DFT results

formula, symmetry, case, theory, result, experimental value
C1 Mo2 Sn2, P63/mmc, -, PBEsol, density of states N(E) averaged over approximately EF ± 0.2 eV 0.499 states/eV per atom, -
LaCu5, F-43m, -, r²SCAN, density of states N(E) averaged over approximately EF ± 0.2 eV 0.490 states/eV per atom, -
GaAl2BSb4, Imm2, -, LDA, density of states N(E) averaged over approximately EF ± 0.2 eV 0.439 states/eV per atom, -
cubic SrVO3, -, -, LDA, density of states N(E) averaged over approximately EF ± 0.2 eV 0.320 states/eV per atom; spin polarization near the Fermi level 6.24 %, -
S1 Sb2 Te2, C2/m, -, rev-vdW-DF2, density of states N(E) averaged over approximately EF ± 0.2 eV 0.382 states/eV per atom, -
Ca2 O3 Ta1, Immm, at p = 12 GPa, PBEsol, density of states N(E) averaged over approximately EF ± 0.2 eV 0.345 states/eV per atom, -
Co2Pd2SbAs, P4mm, -, r²SCAN, density of states N(E) averaged over approximately EF ± 0.2 eV 0.197 states/eV per atom, -
Co1 Ni3, I4/mmm, -, r2SCAN-L, density of states N(E) averaged over approximately EF ± 0.2 eV 1.204 states/eV per atom; Fermi velocity averaged over the Fermi surface 2.677 10⁵ m/s; spin polarization near the Fermi level -75.52 %; maximum local spin moment 1.740 μ_B, "Co1 Ni3 (Fm-3m): ordered moment = 1.9 μB (for Co, neutron diffraction)"
Se1 Te1 Zr1, C2/m, -, vdW-DF-cx, density of states N(E) averaged over approximately EF ± 0.2 eV 0.135 states/eV per atom, -
Ag7 Cu1, P4/mmm, "biaxial ε∥ = -2%, (110) plane", mBEEF, density of states N(E) averaged over approximately EF ± 0.2 eV 0.265 states/eV per atom, -
Ag1 Ir2 Pt1 W4, Pmm2, "biaxial ε∥ = +1%, (001) plane", vdW-DF-cx, density of states N(E) averaged over approximately EF ± 0.2 eV 0.539 states/eV per atom, -
Au5 Bi1 In4, P3m1, -, HSE06, density of states N(E) averaged over approximately EF ± 0.2 eV 0.321 states/eV per atom, -